At the r²SCAN level, Co substituting for Bi in Bi2Si3O9 in P63/m (1 in 4) shows a net magnetic moment of the simulation cell (spin only) of 4.001 μ_B and a highest spin moment of any atom of 2.999 μ_B.
At the GGA-PBEsol level, the In_Sr defect (4-fold site) in SrHfO3 (strontium hafnate) in Cmcm (1 in every 8 substituted) shows a net magnetic moment of the simulation cell (spin only) of 1 μ_B and a highest spin moment of any atom of 0.254 μ_B.